Computed values

## niobium in No. 229, substrate-free layer, 0.47 nm thick, parallel to the (110) plane, 2 ML, T = 300 K, I ∥ [1-1-1]
PBEsol + non-self-consistent spin-orbit coupling on rescaled r2SCAN geometries results
remark: not checked against measurements
ballistic Landauer conductance per width: 10.3 G₀/nm
ballistic conductance per unit area: 1.71 ×10¹⁵ S/m²
ratio of ballistic conductance per cross-sectional area to that of the bulk: 0.892
conductivity ratio σ/σ_bulk assuming equal, constant relaxation times: 0.771

## the reaction SiHOC(CH3)(CHC(CH3)(O))* → SiOC(CH3)(CHC(CH3)(O))* + H* on Mo(110)
optB88-vdW//rev-vdW-DF2 results
remark: the same calculation in rev-vdW-DF2 missed its lab check
activation energy (Ea) relative to the adsorbed reactant state: 0.39 eV

## wurtzite-type GaN substituted with beryllium on 6.25% of the cation sites and compensating nitrogen vacancies on 2.08% of the nitrogen sites, 0 GPa, Ga45Be3N47 quasirandom supercell, single configuration
r2SCAN+rVV10 results
remark: this method missed its lab check
ion-clamped dielectric constant perpendicular to c: 5.44
electronic dielectric constant along [0001]: 5.66

## isolated F⁰–Cr⁰ atom pair, energetically lowest electronic state obtained
scalar-relativistic r2SCAN results
highest occupied orbital eigenvalue εH at 0.9 Å: -3.67 eV
highest occupied orbital eigenvalue εH at 1 Å: -3.90 eV
highest occupied orbital eigenvalue εH at 1.1 Å: -3.54 eV
highest occupied orbital eigenvalue εH at 1.2 Å: -3.60 eV
highest occupied orbital eigenvalue εH at 1.3 Å: -3.85 eV
highest occupied orbital eigenvalue εH at 1.4 Å: -4.19 eV